crystal	symmetry	system	method	remark	result
a free-standing (011) film of 8 cation layers cut from monoclinic (P21/c) Hf0.5Zr0.5O2	-	Hf and Zr in alternate planes, 2×1 cell, bare	r2SCAN+rVV10	not checked against measurements; the k-mesh can miss a band edge	bulk-referenced electron affinity (average of the two surfaces) 2.05 eV
β-Ga2O3	C2/m, #12	As at the O position, charge state +1, at the O site coordinated by 3 Ga at 1.84–1.94 Å	DFT (r2SCAN)	-	QTAIM charge of a single O atom 1.9 Å away from the defect centre -1.23 e; 2-atom average QTAIM charge for the lower-valued of 2 kinds of Ga site 2.3 Å from the defect centre 1.66 e; Ga QTAIM charge (single atom, 2.3 Å from the defect centre, higher-valued of 2 site types there) 1.73 e; O Bader charge averaged over 2 atoms located 2.8 Å from the center of the defect -1.30 e; O Bader charge averaged over 2 atoms located 3.0 Å from the center of the defect -1.30 e; Ga Bader charge averaged over 2 atoms located 3.1 Å from the center of the defect 1.90 e
α-cristobalite SiO2(101) with 4.9 single silanols per nm²	-	reaction O-InMe2* + NH2 → O-InMe(CH2)* + NH3 (hydrogen abstraction by a radical; following O-H* + InMe3 → O-InMe2* + CH4; the grafted In is bonded to one O and one OH of the surface), 1.63 nm² cell	r2SCAN+rVV10	-	TS bond length of the new N-H bond 1.31 Å; TS bond length of the scissile C-H bond 1.29 Å; TS imaginary frequency (lower bound) 1382 cm^-1
amorphous indium gallium oxide with an atomic In:Ga ratio of 3:1	-	In atom (bonded to 6 O; 2.65 Å from the defect) at interstitial H (charge -1; as a hydroxyl; nearest metals In at 2.6 Å, Ga at 2.8 Å, Ga at 2.8 Å, In at 2.9 Å and Ga at 3.0 Å)	DFT (r2SCAN)	such values missed their lab check, which had only other elements; a learned potential made the glass; it may ionize in a larger cell; metals trap two of the electrons, and in HSE06 such forms are almost never as stable as charge +1; the sign means little, as η is near 1	nuclear quadrupole interaction constant C_Q(¹¹⁵In) -101 MHz; quadrupolar asymmetry parameter ηQ 0.96
HfO2:Al (Pca2₁, 6.25% cation-site substitution, 1.56% of O sites vacant for charge balance)	-	zero stress, single Hf30Al2O63 SQS cell, homogeneous polarization switching with polar and spacer layers interchanged	HSE06 on r2SCAN+rVV10 geometries	another path to the same state is lower	computed VBM–CBM gap (at the transition state) 5.28 eV
monoclinic HfO2	P21/c, #14	W at the Hf position, charge +1, spin 1/2, about C1 symmetry, nucleus: W with 7 O at 1.91 to 2.21 Å, part of the defect and with the most spin	PBEsol on HSE06 geometries	transition-metal guests' couplings missed their lab check; the orbital term is left out, and may be large; the isotropic part lacks core polarization	dipolar hyperfine constant T(¹⁸³W) (A∥ = A_iso + 2T) 35.5 MHz
the gas-phase dissociation InCl(OH2) → In(OH2) + Cl	-	-	r2SCAN-D4//ωB97X-D3(BJ)	not checked against measurements	bond cleavage energy at 0 K 4.67 eV
InAs	F-43m, #216	coherent twin boundary with (111) as the twin plane, rotation-type twin, free-carrier density 10×10²⁰ e⁻/cm³	LDA on r2SCAN geometries	not checked against measurements	fault energy per unit area 25.1 mJ/m²
Lu-doped wurtzite Ga0.75Sc0.25N with Lu on 16.7% of cation sites	-	zero stress, single Ga28Sc12Lu8N48 SQS, monodomain state	r2SCAN+rVV10	not checked against measurements	elastic tensor component C11 259 GPa; elastic tensor component C12 141 GPa; elastic tensor component C13 125 GPa; elastic tensor component C33 186 GPa; elastic tensor component C44 76 GPa
amorphous gallium zinc oxide with an atomic Ga:Zn ratio of 1:1	-	Zn atom (neighbours O at 1.99, 2.03, 2.05, 2.12 and 2.21 Å; nearest metal Ga at 2.97 Å; 4.72 Å from the defect) at an O vacancy (charge +1; the missing O was bonded to 2 Ga and 1 Zn; nearest metals Ga at 1.7 Å, Ga at 2.9 Å, Zn at 3.0 Å, Ga at 3.0 Å and Ga at 3.7 Å)	HSE06 on r2SCAN geometries	not checked against measurements; a learned potential made the glass; the isotropic part lacks core polarization; this form is never the stable one in HSE06	zinc-67 isotropic hyperfine constant 13.4 MHz; principal ⁶⁷Zn hyperfine coupling constant of smallest magnitude 13.0 MHz; intermediate-magnitude principal value of the ⁶⁷Zn hyperfine tensor 13.2 MHz; largest-magnitude principal value of the ⁶⁷Zn hyperfine tensor 14.1 MHz
(10-10)-plane 180° domain wall of wz-Zn0.917Be0.083O	-	zigzag IDB*, single disorder realization, 216 sites	r2SCAN+rVV10	-	mean bond length dav of Zn away from the domain wall 1.965 Å; mean bond length dav of Be away from the domain wall 1.687 Å; average zinc bond length at the domain wall 1.962 Å; average beryllium bond length at the domain wall 1.680 Å
gaseous IrBr4	-	name: iridium tetrabromide	B2GP-PLYP-D3(BJ)//ωB97X-D3(BJ)	a ground state's spin is unsure	ΔE_elec (quartet − doublet) 0.13 eV
Co at the Σ7 (0001) twist grain boundary in hcp Ru	-	substituting for Ru, 2.26 solute atoms per nm²	DFT (r2SCAN)	the functionals differ on the solute's moment	magnetic moment at the Co solute site 1.80 μ_B
bond scission of adsorbed CH3CH(CH3)OH that gives CH3CH(CH3)O* and H* on molybdenum (110)	-	-	rev-vdW-DF2	not checked against measurements	ΔE_rxn (species adsorbed separately) -1.58 eV
SiO2 film on the Si(111) substrate in model 2	-	Si atom (bonded to 4 O at 1.60 to 1.64 Å; 5.6 Å into the amorphous SiO2 from the interface) in a stack	PBEsol ΔSCF on HSE06 geometries	atoms' shifts narrowly missed their lab check; one small model of the interface; the frozen core made Si's shifts 12% too large in test molecules; includes this model's interface dipole	Si 2p chemical shift from the average binding energy in the bulk-like region of the elemental Si 3.77 eV; Si 2p BE shift due to initial-state effects, relative to the average BE inside the Si 1.43 eV; screening contribution to the Si 2p binding energy shift relative to the average in the interior of the Si layer 2.34 eV
wurtzite-type ZnO with lithium substituted on 8.33% and indium on 8.33% of the cation sites	-	zero external stress, random alloy modelled by one Zn40Li4In4O48 SQS	r2SCAN+rVV10	-	average Born effective charge of O perpendicular to the c axis -2.07 e; mean c-axis Born effective charge of O -2.11 e